Simulation summary

crystal  method  remark  electron Schottky barrier [eV]  hole Schottky barrier [eV]
TaN(10-10) [P-6m2] on ZrO2(110) [Fm-3m], coincidence cell 2  r2SCAN+rVV10 with HSE06 band edges  this method failed a lab check: a barrier's change between two metals on one substrate  1.54  3.45